ωB97M-V//ωB97X-D3(BJ) run on gaseous GeBr, name: bromogermylidyne radical finished: Ge 4p component of the MO hosting the attached electron after geometry relaxation of the anion = 92 %, Br 4p component of the MO hosting the attached electron after geometry relaxation of the anion = 7 %, root-mean-square radius of the excess electron's orbital at the optimized anion geometry = 2.0 Å
ωB97M-V//ωB97X-D3(BJ) run on gaseous Ge(OH), name: hydroxogermanium finished: Ge 4p component of the MO hosting the attached electron after geometry relaxation of the anion = 90 %, O 2p component of the MO hosting the attached electron after geometry relaxation of the anion = 8 %, root-mean-square radius of the excess electron's orbital at the optimized anion geometry = 2.1 Å
ωB97M-V//ωB97X-D3(BJ) run on gaseous GeHF2Cl, name: chlorodifluorogermane finished: Ge 4p component of the MO hosting the attached electron after geometry relaxation of the anion = 30 %, Ge 4s component of the MO hosting the attached electron after geometry relaxation of the anion = 25 %, Cl 3p component of the MO hosting the attached electron after geometry relaxation of the anion = 21 %, F 2p component of the MO hosting the attached electron after geometry relaxation of the anion = 13 %, H 1s component of the MO hosting the attached electron after geometry relaxation of the anion = 6 %, root-mean-square radius of the excess electron's orbital at the optimized anion geometry = 1.9 Å
ωB97M-V//ωB97X-D3(BJ) run on gaseous GeMe(NMe2), name: (dimethylamido)(methyl)germanium finished: Ge 4p component of the MO hosting the attached electron after geometry relaxation of the anion = 86 %, N 2p component of the MO hosting the attached electron after geometry relaxation of the anion = 6 %, H 1s component of the MO hosting the attached electron after geometry relaxation of the anion = 4 %, fraction of the excess-electron orbital not spanned by the occupied free-atom shells at the anion equilibrium geometry = 4 %, root-mean-square radius of the excess electron's orbital at the optimized anion geometry = 2.3 Å
ωB97M-V//ωB97X-D3(BJ) run on gaseous GeH2, name: germylene finished: Ge 4p component of the MO hosting the attached electron after geometry relaxation of the anion = 100 %, root-mean-square radius of the excess electron's orbital at the optimized anion geometry = 2.0 Å
ωB97M-V//ωB97X-D3(BJ) run on gaseous GeH(OMe)2, name: hydridodimethoxogermanium finished: Ge 4p component of the MO hosting the attached electron after geometry relaxation of the anion = 47 %, Ge 4s component of the MO hosting the attached electron after geometry relaxation of the anion = 20 %, O 2p component of the MO hosting the attached electron after geometry relaxation of the anion = 15 %, H 1s component of the MO hosting the attached electron after geometry relaxation of the anion = 13 %, root-mean-square radius of the excess electron's orbital at the optimized anion geometry = 1.8 Å
ωB97M-V//ωB97X-D3(BJ) run on gaseous GeMe(OH), name: hydroxo(methyl)germanium finished: Ge 4p component of the MO hosting the attached electron after geometry relaxation of the anion = 87 %, O 2p component of the MO hosting the attached electron after geometry relaxation of the anion = 7 %, root-mean-square radius of the excess electron's orbital at the optimized anion geometry = 2.2 Å
ωB97M-V//ωB97X-D3(BJ) run on gaseous GeF(NH2)2, name: diamidofluorogermanium finished: Ge 4p component of the MO hosting the attached electron after geometry relaxation of the anion = 38 %, Ge 4s component of the MO hosting the attached electron after geometry relaxation of the anion = 27 %, N 2p component of the MO hosting the attached electron after geometry relaxation of the anion = 19 %, F 2p component of the MO hosting the attached electron after geometry relaxation of the anion = 6 %, H 1s component of the MO hosting the attached electron after geometry relaxation of the anion = 5 %, root-mean-square radius of the excess electron's orbital at the optimized anion geometry = 1.8 Å
ωB97M-V//ωB97X-D3(BJ) run on gaseous Ge(OMe)2, name: dimethoxogermanium finished: Ge 4p component of the MO hosting the attached electron after geometry relaxation of the anion = 89 %, O 2p component of the MO hosting the attached electron after geometry relaxation of the anion = 6 %, root-mean-square radius of the excess electron's orbital at the optimized anion geometry = 2.2 Å
ωB97M-V//ωB97X-D3(BJ) run on gaseous GeBr2, name: dibromogermylene finished: Ge 4p component of the MO hosting the attached electron after geometry relaxation of the anion = 84 %, Br 4p component of the MO hosting the attached electron after geometry relaxation of the anion = 13 %, root-mean-square radius of the excess electron's orbital at the optimized anion geometry = 2.0 Å
ωB97M-V//ωB97X-D3(BJ) run on gaseous GeMe2I, name: iododimethylgermanium finished: Ge 4p component of the MO hosting the attached electron after geometry relaxation of the anion = 45 %, Ge 4s component of the MO hosting the attached electron after geometry relaxation of the anion = 21 %, I 5p component of the MO hosting the attached electron after geometry relaxation of the anion = 13 %, C 2p component of the MO hosting the attached electron after geometry relaxation of the anion = 12 %, H 1s component of the MO hosting the attached electron after geometry relaxation of the anion = 5 %, root-mean-square radius of the excess electron's orbital at the optimized anion geometry = 2.1 Å
ωB97M-V//ωB97X-D3(BJ) run on gaseous GeMe2F2, name: difluorodimethylgermane (remark: the ion is at best metastable) finished: Ge 4p component of the MO hosting the attached electron after geometry relaxation of the anion = 44 %, Ge 4s component of the MO hosting the attached electron after geometry relaxation of the anion = 21 %, F 2p component of the MO hosting the attached electron after geometry relaxation of the anion = 18 %, C 2p component of the MO hosting the attached electron after geometry relaxation of the anion = 6 %, H 1s component of the MO hosting the attached electron after geometry relaxation of the anion = 5 %, fraction of the excess-electron orbital not spanned by the occupied free-atom shells at the anion equilibrium geometry = 4 %
ωB97M-V//ωB97X-D3(BJ) run on gaseous GeCl(OH), name: chloro(hydroxo)germanium finished: Ge 4p component of the MO hosting the attached electron after geometry relaxation of the anion = 85 %, O 2p component of the MO hosting the attached electron after geometry relaxation of the anion = 8 %, Cl 3p component of the MO hosting the attached electron after geometry relaxation of the anion = 4 %, root-mean-square radius of the excess electron's orbital at the optimized anion geometry = 2.0 Å
ωB97M-V//ωB97X-D3(BJ) run on gaseous GeClBr, name: bromochlorogermylene finished: Ge 4p component of the MO hosting the attached electron after geometry relaxation of the anion = 84 %, Br 4p component of the MO hosting the attached electron after geometry relaxation of the anion = 7 %, Cl 3p component of the MO hosting the attached electron after geometry relaxation of the anion = 6 %, root-mean-square radius of the excess electron's orbital at the optimized anion geometry = 1.9 Å